When B5C2N5 (space group P-1) is calculated with r2SCAN, the mass density is 2.17 g/cm3, the formation energy with respect to competing phases is 61 meV per atom and the cohesion energy is 6.93 eV/atom. We ran r2SCAN on Ti2CuAu (space group P4/nmm) and found that its mass density is 9.52 g/cm3, its formation energy with respect to competing phases is 37 meV per atom, its cohesion energy is 4.46 eV/atom and its density of states at the Fermi energy is 0.52 per eV per atom. When Gd3ZnO (space group Pm-3m) is calculated with r2SCAN+rVV10, the mass density is 8.55 g/cm3, the formation energy with respect to competing phases is 64 meV per atom, the cohesion energy is 4.82 eV/atom and the density of states at the Fermi energy is 0.52 per eV per atom. We ran PBEsol on Ta3Hg2C2 (space group R-3m) and found that its mass density is 15.56 g/cm3, its formation energy with respect to competing phases is 97 meV per atom and its density of states at the Fermi energy is 0.48 per eV per atom. We ran r2SCAN on Li8Co7IrC32O32 (space group P-43m) and found that its mass density is 1.86 g/cm3, its formation energy with respect to competing phases is 343 meV per atom and its cohesion energy is 5.68 eV/atom. When ScHfAu4 (space group Cmmm) is calculated with r2SCAN, the mass density is 15.35 g/cm3, the formation energy with respect to competing phases is -33 meV per atom, the cohesion energy is 4.77 eV/atom and the density of states at the Fermi energy is 0.18 per eV per atom. We ran r2SCAN+rVV10 on NaBeAlTe3 (space group C2/c) and found that its mass density is 4.33 g/cm3, its formation energy with respect to competing phases is 25 meV per atom and its cohesion energy is 3.38 eV/atom. We ran r2SCAN on Ba3Zr8N12 (space group P-3m1) and found that its mass density is 6.32 g/cm3, its cohesion energy is 6.41 eV/atom and its density of states at the Fermi energy is 0.17 per eV per atom. When La4CuAu2As8 (space group P1) is calculated with r2SCAN, the mass density is 7.59 g/cm3, the formation energy with respect to competing phases is 24 meV per atom, the cohesion energy is 4.29 eV/atom and the density of states at the Fermi energy is 0.37 per eV per atom. We ran r2SCAN on K4SnF3 (space group I-43m) and found that its mass density is 2.89 g/cm3, its formation energy with respect to competing phases is 83 meV per atom and its cohesion energy is 3.37 eV/atom. We ran r2SCAN on LaRuSi (space group P4/nmm) and found that its mass density is 6.86 g/cm3, its formation energy with respect to competing phases is -32 meV per atom, its cohesion energy is 5.81 eV/atom and its density of states at the Fermi energy is 0.73 per eV per atom. When SrTbIr4 (space group R-3m) is calculated with r2SCAN, the mass density is 15.21 g/cm3 and the density of states at the Fermi energy is 0.85 per eV per atom. We ran r2SCAN+rVV10 on Nd6Zn5 (space group Immm) and found that its mass density is 6.96 g/cm3, its formation energy with respect to competing phases is 48 meV per atom and its density of states at the Fermi energy is 0.99 per eV per atom. When RbCa23Zr3TaO32 (space group Amm2) is calculated with r2SCAN, the mass density is 3.72 g/cm3, the formation energy with respect to competing phases is 35 meV per atom and the cohesion energy is 6.00 eV/atom. We ran r2SCAN on Sc8Hf2N9 (space group P-1) and found that its mass density is 6.10 g/cm3, its formation energy with respect to competing phases is 15 meV per atom, its cohesion energy is 6.70 eV/atom and its density of states at the Fermi energy is 0.20 per eV per atom. We ran r2SCAN+rVV10 on yavapaiite-type BaTi(PO4)2 and found that its mass density is 3.82 g/cm3, its formation energy with respect to competing phases is -33 meV per atom and its cohesion energy is 6.08 eV/atom. When BeGa2O4 (space group R-3) is calculated with r2SCAN, the mass density is 4.54 g/cm3, the formation energy with respect to competing phases is 14 meV per atom and the cohesion energy is 5.30 eV/atom. We ran r2SCAN+rVV10 on Rh2GaAs (space group P21) and found that its mass density is 10.05 g/cm3, its formation energy with respect to competing phases is 108 meV per atom, its cohesion energy is 4.97 eV/atom and its density of states at the Fermi energy is 0.15 per eV per atom. We ran r2SCAN on RbTa2W2N5 (space group P-6m2) and found that its mass density is 12.73 g/cm3, its cohesion energy is 6.46 eV/atom and its density of states at the Fermi energy is 0.058 per eV per atom. We ran r2SCAN+rVV10 on Mg5Cd3Hf3SnO16 (space group P1) and found that its mass density is 6.55 g/cm3, its formation energy with respect to competing phases is 47 meV per atom and its cohesion energy is 5.71 eV/atom. When Ba4CaHg2Si2 (space group I4/mcm) is calculated with r2SCAN+rVV10, the mass density is 5.60 g/cm3, the formation energy with respect to competing phases is 127 meV per atom, the cohesion energy is 2.92 eV/atom and the density of states at the Fermi energy is 0.62 per eV per atom. When CsK2LiBaMg3F12 (space group Cmcm) is calculated with r2SCAN+rVV10, the mass density is 4.04 g/cm3, the formation energy with respect to competing phases is 25 meV per atom and the cohesion energy is 4.77 eV/atom. When AlSn3SbI8Cl4 (space group P-3) is calculated with r2SCAN, the mass density is 3.99 g/cm3, the formation energy with respect to competing phases is 38 meV per atom and the cohesion energy is 2.65 eV/atom. When MgCd2O3 (space group Immm) is calculated with r2SCAN, the mass density is 6.91 g/cm3, the formation energy with respect to competing phases is 70 meV per atom and the cohesion energy is 3.82 eV/atom.